Calculated properties

1. PbBePAs (space group I2$_1$2$_1$2$_1$): DFT-LDA average volume per atom 21.1 Å^3/atom
2. AlPtCaSr (space group R3m): SevenNet-l3i5 (machine-learned potential) c$_{44}$ 5.00 GPa, Voigt-Reuss-Hill Poisson ratio ν$_{VRH}$ 0.336, v$_L$ (polycrystal) 2.597 km s⁻¹, S-wave velocity of the polycrystalline material 1.292 km s⁻¹, Debye temperature (elastic) 135.6 K